AuFrS$_2$ [Cmcm, no. 63] by r2SCAN+rVV10 -> average Bader volume per Fr atom 44.3 Å^3, average Bader volume per Au atom 24.6 Å^3, average Bader volume per S atom 31.7 Å^3
Na2Mn3Cl8 [R-3m] by r2SCAN+U -> average Bader volume per Na atom 9.8 Å^3, average Bader volume per Mn atom 11.4 Å^3, average Bader volume per Cl atom 31.3 Å^3
CaGe$_3$Sr$_4$ [I4/mcm, no. 140] by r²SCAN -> average Bader volume per Sr atom 23.6 Å^3, average Bader volume per Ca atom 16.8 Å^3, average Bader volume per Ge atom 47.9 Å^3
MnNiZr$_4$ [I422, no. 97] by r²SCAN -> average Bader volume per Zr atom 19.0 Å^3, average Bader volume per Mn atom 19.3 Å^3, average Bader volume per Ni atom 20.0 Å^3